First-principles data

Formula; Symmetry; Theory; Result
RbCuO; Pnma; a calculation of effective masses (r2SCAN on HSE06's structure, without spin-orbit coupling); "smallest principal effective mass of holes 0.34 mₑ; mh* along the heaviest direction 43.19 mₑ; splitting between the top two valence bands at the VBM 0.05 eV; minimum energy separation to the next conduction band for states near the CBM 0.07 eV; minimum VB1–VB2 splitting over states near the VBM 0.00 eV"
PbSb2O6-type SrSb₂O₆; -; r²SCAN; "crystal density 5.42 g/cm^3; decomposition energy ΔEd (compound minus competing phases) -104 meV/atom; cohesive energy Ec 4.74 eV atom⁻¹"